Calculated properties

crystal	system	functional	remark	quadrupole coupling C_Q of ¹⁷O [MHz]	field-gradient asymmetry η
low-density non-crystalline InGaZnO4 (mass density 5.24 g/cm³)	O atom (bonded to 1 In, 1 Ga and 2 Zn; 3.94 Å from the defect) at interstitial H (charge -1; as H on metal; nearest metals Zn at 1.6 Å, Zn at 1.7 Å, Ga at 2.7 Å, Zn at 3.1 Å and In at 3.1 Å)	r2SCAN	such values missed their lab check; a learned potential made the glass; usually not the lowest form at this charge	2.33	0.34